Computed values

When a surface Ta atom (bonded to 10 Ta, and to Cl of the adsorbate; level with the adsorbate-free surface's top heavy atom; one of 4 alike) beside reacted SiH2Cl2 (split into SiH (on Ta), H (on Ta) and 2 × Cl (on Ta)) on Ta(110) (clean surface) (0.81 nm⁻² coverage) is calculated with r2SCAN ΔSCF on r2SCAN+rVV10 geometries (remark: its lab check passed, but had no case like this; other products may be lower), the BE(Ta 4f7/2) relative to the Fermi edge with single-line experimental calibration is 22.03 eV, the Ta 4f7/2 CLS relative to the substrate component is 0.47 eV, the Ta 4f7/2 initial-state shift vs. the substrate line is 0.57 eV and the final-state relaxation term in BE(Ta 4f7/2) − BE(substrate Ta 4f7/2) is -0.10 eV.
We ran r2SCAN ΔSCF on r2SCAN+rVV10 geometries on a surface Ta atom (bonded to 5 N, and to 2 F and W of the adsorbate; level with the adsorbate-free surface's top heavy atom) beside intact adsorbed WF6 on bare, distorted (100) surface of cubic TaN (0.65 nm⁻² coverage) (remark: its lab check passed, but had no case like this; the thin slab distorts; the surface is metastable, as it has a lower form; a lower magnetic state wasn't used; the slab is probably too thin, so it may be 0.4 eV off; its calibration, in a metal, may not carry over; a bond of the surface opens) and found that its BE(Ta 4f7/2) relative to the Fermi edge with single-line experimental calibration is 24.16 eV.